Crystal; Symmetry; System; Functional; Remark; Result
Al2SbAs; P-4m2; interstitial Ti, an ordered alloy; r2SCAN+rVV10 with HSE06 band edges; "a lower state may be missing; such peaks were too low in GaN"; PL peak position for radiative electron capture by the +2 charge state 0.78 eV
zinc-blende boron nitride; -; Er incorporated on the B sublattice; r2SCAN with HSE06 band edges + a polaron self-interaction correction; "not converged with the cell's size; such peaks were too low in GaN"; PL peak position for radiative electron capture by the +1 charge state 4.53 eV
HfZrO4; Cmmm; interstitial Pd; r2SCAN with HSE06 band edges; "a lower state may be missing; a charge may not be stable; such peaks were too low in GaN"; PL peak position for radiative electron capture by the +2 charge state 1.36 eV
cubic ordered Ga0.875Al0.125As; F-43m; Au interstitial (Au_i), alloy with an ordered atomic arrangement; r2SCAN with HSE06 band edges; "a lower state may be missing; such peaks were too low in GaN"; PL band maximum ħω_max for radiative capture of a VBM hole in charge state -1 0.77 eV
MgZnO2; Pmc21; interstitial Mo, an ordered alloy; r2SCAN with HSE06 band edges; "a lower state may be missing; an unsure finite-size correction; a charge may not be stable; such peaks were too low in GaN"; PL peak position for radiative electron capture by the +3 charge state 0.95 eV
ordered inverse spinel Zn₂SnO₄; #91; K substituting for Zn, Wyckoff position 4c, coordinated by 4 O at an average distance of 1.99 Å; r2SCAN with HSE06 band edges + a polaron self-interaction correction; "such peaks were too low in GaN; this method missed its lab check on levels"; PL peak position for radiative electron capture by the 0 charge state 1.50 eV
GaAl3P4; P-43m; K on Ga's site, an ordered alloy; r2SCAN with HSE06 band edges + a polaron self-interaction correction; "a charge may not be stable; such peaks were too low in GaN"; PL peak position for radiative electron capture by the -1 charge state 0.65 eV
Aurivillius-phase SrBi2Ta2O9; Cmc2_1; Ta-site As (AsTa); r2SCAN with HSE06 band edges + a polaron self-interaction correction; such peaks were too low in GaN; PL peak position for radiative electron capture by the +1 charge state 1.87 eV